According to rev-vdW-DF2, Pt₉Pd₂Sb in P4/mmm, tetragonal has a DOS within ~0.4 eV of E_F of 1.208 states/eV per atom.